First-principles data

| Formula | Space group | Case | Method | Result | observed |
|---|---|---|---|---|---|
| SrPd2GaSi | P4/nmm | - | DFT-HSE06 | formation energy -0.82 eV/atom | - |
| FrZnAs | P-6m2 | - | DFT-r2SCAN | elastic constant C44 13.18 GPa; Poisson's ratio (Hill average) 0.233; longitudinal speed of sound in a polycrystal 3.120 km/s; transverse speed of sound in a polycrystal 1.842 km/s; elastic Debye temperature 191.9 K | - |
| In2Ga2AsPSb2 | P2 | 1 + 1 superlattice | DFT-PBEsol | formation energy -0.13 eV/atom | - |
| Ti2Ru3Bi2 | R3m | - | DFT-PBEsol | volume 17.5 Å³/atom | - |
| Ti2Ta2NbWCo2 | P-4m2 | superlattice with a 1 + 1 repeat | PET-OMat-S (machine-learned potential) | shear modulus (Hill average) 67.39 GPa; Young's modulus (Hill average) 180.0 GPa; Poisson's ratio (Hill average) 0.335; longitudinal speed of sound in a polycrystal 4.865 km/s; transverse speed of sound in a polycrystal 2.422 km/s; elastic Debye temperature 325.2 K | - |
| TaN | P6_3/mmc | - | DFT-HSE06 | formation energy -1.20 eV/atom | TaN (phase not stated): formation enthalpy = -58.2 kcal/mol (298 K) |
| PdTeSe | P3m1 | superlattice with a 1 + 1 repeat | r2SCAN+D3(BJ)+SOC | volume 21.9 Å³/atom | - |
| Cu2As2SeS | P2_1/c | superlattice with a 2 + 2 repeat | DFT-r2SCAN | mean distance from S to its 4 nearest neighbours 2.278 Å; mean distance from Se to its 4 nearest neighbours 2.404 Å | - |
| Mn4Al2InGa | P4/mmm | superlattice with a 2 + 2 repeat | PBEsol+DMFT | largest lasting moment of a d shell in the paramagnet 2.802 μB; largest instantaneous moment of a d shell 3.128 μB | - |
| Cd3Hg3S4Se2 | P1 | superlattice with a 2 + 2 repeat | DFT-PBEsol | formation energy -0.39 eV/atom | - |
| Li2PbPH | Cmcm | - | DFT-r2SCAN | density of states within about 0.4 eV of the Fermi level 0.095 states/eV per atom | - |
| Ti2Si | P4/nmm | - | PET-MAD-S 1.6 (machine-learned potential) | volume 15.7 Å³/atom | - |